DFT results

Fe4CoPt5 (P4/mmm), (110) surface, 5.7 Å film by EAM (force field) => γ_surf 2.64 J/m²
intermetallic FeCo2 (Cmcm), (001) face, 10.2-Å-thick slab by EAM (force field) => γ_surf 1.78 J/m²
dipotassium sodium hexafluoroaluminate (Fm-3m), (110) face, 5.7-Å-thick slab by r²SCAN+D3(BJ)-ATM => γ_surf 0.67 J/m²
HfZrCN (P2_1/m), (010) face, 6.5-Å-thick slab by PBE (remark: doubtful: it includes the strain energy of another functional's geometry) => γ_surf 3.18 J/m²
intermetallic TiFe (Pm-3m), (110) face, 4.1-Å-thick slab by MACE-MPA-0 (machine-learned potential) => γ_surf 2.26 J/m²
intermetallic FeCoNi (I4mm), (100) face, 4.9-Å-thick slab by WC (remark: doubtful: it includes the strain energy of another functional's geometry) => γ_surf 3.12 J/m²
intermetallic ScHf5 (P-62m), (10-10) face, 14.3-Å-thick slab by r2SCAN (remark: doubtful: it includes the strain energy of another functional's geometry) => γ_surf 2.10 J/m²
strontium copper oxide (Sr2CuO4) (I4/mmm), (001) face, 12.4-Å-thick slab by MACE-MPA-0 (machine-learned potential) => γ_surf 0.50 J/m²
intermetallic AuCuIn2 (P-3m1), (10-10) face, 14.6-Å-thick slab by AM05 (remark: doubtful: it includes the strain energy of another functional's geometry) => γ_surf 0.92 J/m²
wurtzite zinc sulphide (P6_3mc), (10-10) face, 13.1-Å-thick slab by LDA => γ_surf 0.60 J/m²
indium gallium nitride (In2GaN3) (Cmc2_1), (100) face, 5.2-Å-thick slab by PET-OMAD-S (machine-learned potential) => γ_surf 1.59 J/m²
palladium monosilicide (P2_13), (001) face, 9.7-Å-thick slab by PBEsol => γ_surf 0.79 J/m²
rhombohedral bismuth (R-3m), (0001) face, 15.5-Å-thick slab by MACE-MPA-0 (machine-learned potential) => γ_surf 0.16 J/m²; vs experimental value: Bi (phase not stated): mean surface energy 0.5 J/m² (513 K)
MgZnO2 (P4/mmm), (110) surface, 6.4 Å film by PBE (remark: doubtful: it includes the strain energy of another functional's geometry) => γ_surf 0.64 J/m²
zinc-blende gallium phosphide (F-43m), (110) face, 7.7-Å-thick slab by PBE+D3 (remark: doubtful: it includes the strain energy of another functional's geometry) => γ_surf 0.95 J/m²; vs experimental value: surface energy 1.9 J/m² (zinc-blende, (110) face)
zirconium titanium nitride (ZrTiN2) (P4/mmm), (110) face, 11.0-Å-thick slab by PBE (remark: doubtful: it includes the strain energy of another functional's geometry) => γ_surf 1.16 J/m²
rhombohedral lithium niobate (R3c), (11-20) face, 7.7-Å-thick slab by PBE (remark: doubtful: it includes the strain energy of another functional's geometry) => γ_surf 1.04 J/m²
palladium(II) selenide (P6_3/mmc), (10-10) face, 13.3-Å-thick slab by LDA (remark: doubtful: it includes the strain energy of another functional's geometry) => γ_surf 0.75 J/m²
TiSiGe (F222), (110) face, 4.3-Å-thick slab by r2SCAN (remark: doubtful: it includes the strain energy of another functional's geometry) => γ_surf 1.69 J/m²
chalcostibite copper antimony disulfide (Pnma), (100) face, 9.0-Å-thick slab by PET-MAD-S 1.6 (machine-learned potential) => γ_surf 0.45 J/m²
titanium tungsten nitride (TiWN2) (P-6m2), (11-20) face, 4.3-Å-thick slab by MACE-MPA-0 (machine-learned potential) => γ_surf 2.16 J/m²
CoNiAl2 (Pmc21), (010) surface, 14.8 Å film by PBEsol => γ_surf 2.24 J/m²
CuPt-ordered Ga2PAs (R3m), (11-20) surface, 8.0 Å film by PBE => γ_surf 0.62 J/m²
IrPtSi2 (P21/m), (001) surface, 18.1 Å film by r²SCAN+SOC (remark: doubtful: it includes the strain energy of another functional's geometry) => γ_surf 2.08 J/m²